Calculated properties

Sn3CuO4, sheet
functional: r2SCAN+rVV10
remark: doubtful
work function φ: 4.77 eV

SnW2TaS8, two-dimensional crystal
functional: WC
work function φ: 5.82 eV

La2YNi2B2N3 [I4/mmm], (100) surface, 7.3 Å film
functional: HISS
work function φ: 2.69 eV

Sc2SbTe [No. 123], (110) face, film thickness 14.5 Å
functional: PBEsol
work function φ: 3.67 eV

Zn2RuSi, film with its surfaces parallel to the (10-10) planes, thickness ≈ 10 Å, indices referred to the ordered cell, Rh substituted for the outermost Ru
functional: PBEsol
work function φ: 4.33 eV

Pd6Au3In2Sb [Immm], (001) surface, 6.4 Å film
functional: r²SCAN
work function φ: 4.63 eV

Zn2AgSc [No. 225], (110) face, film thickness 18.0 Å
functional: PBEsol
work function φ: 4.02 eV

PdMoV2, film with its surfaces parallel to the (110) planes, ~11 Å thick, outermost Pd replaced by Zn
functional: PBEsol
work function φ: 4.78 eV

Sr4RhPt [C2/c], (001) surface, 8.3 Å film
functional: PBEsol
work function φ: 2.75 eV

Mn3Zr3Ge2Si [No. 189], (10-10) face, film thickness 11.3 Å
functional: PBEsol
work function φ: 3.65 eV

IrRh3, (111) film, about 11 Å thick, with Co for the outermost Ir
functional: PBEsol
work function φ: 5.19 eV

CuAg3 [No. 129], (100) face, film thickness 7.1 Å
functional: r2SCAN+D3(BJ)-ATM
work function φ: 4.15 eV

InZnY2, film with its surfaces parallel to the (110) planes, roughly 8 angstroms thick
functional: r²SCAN
work function φ: 3.74 eV

Cr2W3V3, film with its surfaces parallel to the (010) planes, t_film ≈ 8 Å, surface ∥ parent {110}_tet
functional: r²SCAN
work function φ: 4.82 eV

BaMgAg2In [I-4m2], (100) surface, 4.5 Å film
functional: r2SCAN+SOC
work function φ: 2.84 eV

Hf2In5 [P4/mbm], (100) surface, 5.1 Å film
functional: r²SCAN
work function φ: 4.26 eV

Mg3PdIn, (001) film, about 9 Å thick (on the ordered crystal's own axes), with Sn for the outermost In
functional: r²SCAN
remark: doubtful
work function φ: 4.09 eV

Hf2MgC [No. 166], (11-20) face, film thickness 9.8 Å
functional: TM
work function φ: 3.41 eV

RuCo2Ni3Al6 [P2/m], (100) surface, 6.0 Å film
functional: BLYP
work function φ: 4.19 eV

Ir3ZrY2 [No. 194], (10-10) face, film thickness 9.8 Å
functional: r²SCAN
work function φ: 3.43 eV

Y4Ge2N [I4/mmm], (001) surface, 15.1 Å film
functional: TM
work function φ: 2.81 eV

Cu2AgSr [No. 160], (11-20) face, film thickness 8.6 Å
functional: MS0
work function φ: 3.42 eV

InIr2Ti [No. 123], (110) face, film thickness 10.5 Å
functional: mBEEF
work function φ: 4.70 eV

HfTiCu [I4mm], (110) surface, 6.4 Å film
functional: r2SCAN+D3(BJ)+SOC
work function φ: 3.95 eV

SrAgCu2Sb2 [P-3m1], (10-10) surface, 7.6 Å film
functional: WC
work function φ: 4.38 eV

GaSc3, film with its surfaces parallel to the (10-10) planes, roughly 11 angstroms thick
functional: HSE06
work function φ: 3.26 eV

Al5Ni4Ta [No. 123], (110) face, film thickness 6.0 Å
functional: HSE06
work function φ: 4.71 eV

InAgSr3 [No. 63], (001) face, film thickness 11.3 Å
functional: r2SCAN+D3(BJ)-ATM
work function φ: 2.91 eV

Ga2PdHf6 [No. 189], (10-10) face, film thickness 6.7 Å
functional: r²SCAN
work function φ: 4.11 eV

1T-TiSSe [No. 156], two-dimensional crystal, 2L
functional: r2SCAN+D3(BJ)
work function φ: 5.57 eV

PdNbHf [No. 129], (100) face, film thickness 8.5 Å
functional: r2SCAN+D3(BJ)-ATM+SOC
work function φ: 3.63 eV

ScTe3 [Cmcm], sheet, 2 layers
functional: HSE06+D3(BJ)
work function φ: 4.77 eV